DFT results

r2SCAN run on La2 O8 Sb1 Ta1 (Cm, no. 8), +2% biaxial strain in the (010) plane finished: calculated electronic band gap = 3.63 eV